| Crystal | Space group | System | Theory | Remark | Result | observed |
|---|---|---|---|---|---|---|
| HfTi2Mo | Immm | - | LAK | doubtful: it includes the strain energy of another functional's geometry | heat of formation 0.0 eV per atom | - |
| Cu2Ag2Al | I4/mmm, tetragonal | - | PET-MAD-S 1.6 (machine-learned potential) | - | shear modulus (VRH average) 40.73 GPa; polycrystalline Young's modulus (Hill) 108.5 GPa; elastic constant C11 150.2 GPa; elastic constant C12 81.15 GPa; elastic constant C13 98.83 GPa; elastic constant C33 113.2 GPa | - |
| Y6C3Se2S | C2/m, monoclinic | ε_biax = +1% in the (001) plane | GGA-PBEsol | - | V/N 19 Å3/atom | - |
| LuSc2N | R-3m, rhombohedral | - | GGA-PBEsol | - | Debye temperature Θ_D from the average sound velocity 306.0 K | - |
| Al4GaAs5 | Imm2, orthorhombic | - | PET-OMat-S (machine-learned potential) | - | shear modulus (VRH average) 40.03 GPa; polycrystalline Young's modulus (Hill) 99.69 GPa; polycrystalline Poisson's ratio ν (Hill average) 0.245; estimated Vickers hardness (empirical correlation) 6.044 GPa; polycrystalline longitudinal sound velocity 5.525 km/s; transverse wave speed c_T in a polycrystalline solid 3.209 km/s | - |
| AcBr2I | Cmcm | +1% uniaxial strain along [010] | r²SCAN | - | strain energy E_s 0.187 meV per atom; stress along the uniaxial loading direction (positive for tension) 0.155 GPa | - |
| C2Cl4S2 | P21/c, monoclinic | - | G0W0+BSE | - | lowest direct exciton binding energy 2.078 eV; energy of the lowest optically active exciton 4.316 eV; n_BSE(589 nm) 1.926 | - |
| CdHgSeTe | P-6m2, hexagonal | - | r²SCAN | doubtful: it includes the strain energy of another functional's geometry | heat of formation -0.3 eV per atom | - |
| Ti3Pt2Al | P4/mmm, tetragonal | - | GGA-PBEsol | - | heat of formation -0.8 eV per atom | - |
| LaCaAuAg | F-43m, cubic | - | MS0 | - | heat of formation -0.6 eV per atom | - |
| Sn2AlTaO6 | R-3 | - | r²SCAN | - | reciprocal of the direction-averaged inverse hole effective mass 0.440 mₑ | - |
| BaTiN2 | I-42d | - | HISS | - | computed E_g 3.1 eV | - |
| N | Immm | - | HSE06+BSE | - | lowest direct exciton binding energy 6.397 eV; energy of the lowest optically active exciton 7.637 eV; n_BSE(589 nm) 1.397 | N2 (solid): refractive index 1.22 (at 488 nm, 60 K) |
| Cs2RbMg3H9 | R-3m, rhombohedral | - | DD-RSH-CAM | - | computed E_g 5.0 eV | - |
| Ti3S4Te2 | P3m1, trigonal | - | r2SCAN+D3(BJ) | - | V/N 22 Å3/atom | - |
| TiRuIrAl | F-43m, cubic | - | GGA-PBEsol | - | highest zone-center phonon frequency of the computed cell 372.1 1/cm | - |